{"formula": "La8Co3Rh2", "sg": "C2/m", "xc": "r2SCAN meta-GGA", "La–Co nearest-neighbor distance [Å]": 2.66, "La–Rh nearest-neighbor distance [Å]": 2.84}
{"formula": "YPd5Al", "sg": "P4/mmm", "xc": "r2SCAN meta-GGA", "bulk resistivity times mean free path along the axis where the product is largest [×10⁻¹⁶ Ω m²]": 18.5}
{"formula": "Sr2Rh2Ge", "sg": "Fdd2", "xc": "r2SCAN meta-GGA", "electric field gradient V_zz at Ge [×10²¹ V/m²]": -10.4, "EFG asymmetry parameter η at the Ge site": 0.52, "magnitude of the Ge quadrupole coupling constant [MHz]": 49.3, "highest NQR transition frequency for Ge [MHz]": 8.03}
{"formula": "C5H12MgN2O9", "sg": "P-1", "xc": "r2SCAN+rVV10", "calculated smallest valence-to-conduction band separation at the same k-point [eV]": 2.98}
{"formula": "NaEuAs2O7", "sg": "C2", "xc": "r2SCAN meta-GGA", "conduction-band effective mass [mₑ]": 14.00}
{"formula": "CoPt5Cu4", "sg": "P4/mmm", "xc": "r2SCAN meta-GGA", "bare plasma frequency ω_pl [eV]": 6.31, "√⟨v_F²⟩ [×10⁵ m/s]": 5.73, "resistivity–mean free path product (ρλ) [×10⁻¹⁶ Ω m²]": 8.06, "min. plasma freq. [eV]": 4.93, "ω_p,max [eV]": 6.90, "ρλ product along the best axis [×10⁻¹⁶ Ω m²]": 6.48}
{"formula": "Y2Pd4Ga3Ge", "sg": "P-4m2", "xc": "r2SCAN meta-GGA", "average Y Bader charge [e]": 1.79, "average Pd Bader charge [e]": -0.98, "average Ga Bader charge [e]": 0.15, "average Ge Bader charge [e]": -0.14}
{"formula": "Y2InNpO8", "sg": "Cmmm", "xc": "r2SCAN meta-GGA", "n(Np 6d) per atom summed over filled states": 1.7, "mean energy of the filled neptunium 6d states measured from the valence band edge [eV]": -3.41, "n(Np 5f) per atom summed over filled states": 3.5, "mean energy of the filled neptunium 5f states measured from the valence band edge [eV]": -2.06, "n(O 2p) per atom summed over filled states": 4.7, "mean energy of the filled oxygen 2p states measured from the valence band edge [eV]": -1.81}
{"formula": "RbHg2", "sg": "Imma", "xc": "r2SCAN meta-GGA", "electric field gradient V_zz at Rb [×10²¹ V/m²]": 1.04, "EFG asymmetry parameter η at the Rb site": 0.35, "magnitude of the Rb quadrupole coupling constant [MHz]": 3.36, "highest NQR transition frequency for Rb [MHz]": 1.71}
{"formula": "Pd8Ge2As", "sg": "C2/m", "xc": "r2SCAN meta-GGA", "orbital-resolved DOS at E_F for Pd 4d (eV⁻¹ per Pd atom)": 0.23, "orbital-resolved DOS at E_F for Ge 4s (eV⁻¹ per Ge atom)": 0.067, "orbital-resolved DOS at E_F for Ge 4p (eV⁻¹ per Ge atom)": 0.35, "orbital-resolved DOS at E_F for As 4s (eV⁻¹ per As atom)": 0.071, "orbital-resolved DOS at E_F for As 4p (eV⁻¹ per As atom)": 0.34}
{"formula": "Sr2IrCuIn4", "sg": "Amm2", "xc": "r2SCAN meta-GGA", "density of states at the Fermi level with spin-orbit coupling [per eV per atom]": 0.47}
{"formula": "Li6CuCl8", "sg": "I4/mmm", "xc": "r2SCAN+U", "average volume per atom [Å3/atom]": 18}
{"formula": "Mg3AgAu12", "sg": "P4/mmm", "xc": "r2SCAN meta-GGA", "optical reflectivity R at 450 nm [%]": 50, "optical reflectivity R at 550 nm [%]": 65, "optical reflectivity R at 633 nm [%]": 81, "optical reflectivity R at 650 nm [%]": 84}
{"formula": "Rb2TeSe4", "sg": "C2/m", "xc": "r2SCAN+rVV10", "B/G ratio": 1.77, "compressional wave velocity [km/s]": 2.84, "v_t [km/s]": 1.61, "Debye sound velocity v_D [km/s]": 1.79, "Θ_D [K]": 168, "lower limit of lattice thermal conductivity [W m-1 K-1]": 0.34}
{"formula": "BaInMoF6", "sg": "P-3", "xc": "r2SCAN+U", "calculated smallest valence-to-conduction band separation at the same k-point [eV]": 2.72}
{"formula": "MoNi12Ge3", "sg": "P4/mmm", "xc": "r2SCAN meta-GGA", "density of states at the Fermi energy [per eV per atom]": 0.58}
{"formula": "Ta9NbSeS3", "sg": "P4mm", "xc": "r2SCAN+rVV10", "K_0 [GPa]": 108}
{"formula": "La2MgCo5B2", "sg": "P4/mbm", "xc": "r2SCAN meta-GGA", "n(La 5d) per atom summed over filled states": 2.7, "occupied La 5d band centre relative to E_F [eV]": -2.64, "n(La 4f) per atom summed over filled states": 0.3, "occupied La 4f band centre relative to E_F [eV]": -1.56, "n(Co 3d) per atom summed over filled states": 7.9, "occupied Co 3d band centre relative to E_F [eV]": -1.77}
{"formula": "Zr4ON3F5", "sg": "P2_1/c", "xc": "r2SCAN shifted to the HSE06 gap", "n(589 nm) nearly ⊥ bc": 2.07, "refractive index n_b at 589 nm": 2.37, "n(589 nm) at 3° from c": 2.38}
{"formula": "FeCr2SeS3", "sg": "Cm", "xc": "r2SCAN meta-GGA", "electric field gradient V_zz at Fe [×10²¹ V/m²]": -1.96, "EFG asymmetry parameter η at the Fe site": 0.93, "electric field gradient V_zz at Se [×10²¹ V/m²]": -3.42, "EFG asymmetry parameter η at the Se site": 0.65}
{"formula": "La3MgTi4O12", "sg": "P1", "xc": "r2SCAN+U", "K_0 [GPa]": 169}
{"formula": "NdCrAsO", "sg": "P4/nmm", "xc": "r2SCAN meta-GGA", "absorptive part of the interband relative permittivity at 3 eV": 7.5, "absorptive part of the interband relative permittivity at 5 eV": 6.4}
{"formula": "Cs2Li4BiAs", "sg": "Pmm2", "xc": "r2SCAN+rVV10", "average Cs Bader charge [e]": 0.66, "average Li Bader charge [e]": 0.85, "average Bi Bader charge [e]": -2.33, "average As Bader charge [e]": -2.40}
{"formula": "Mg3Pt7", "sg": "C2/m", "xc": "r2SCAN meta-GGA", "absorptive part of the interband relative permittivity at 3 eV": 14, "absorptive part of the interband relative permittivity at 5 eV": 5.4}